DFT results

With DFT-PBEsol, we obtain for the titanium chromium carbide Ti₂Cr₂C₃ (R-3m) (face: (0 0 1), rich: C) a surface energy of the lowest termination of (001) at the C-rich limit of 2.58 J/m² and a work function of the lowest termination of (001) at the C-rich limit of 4.52 eV.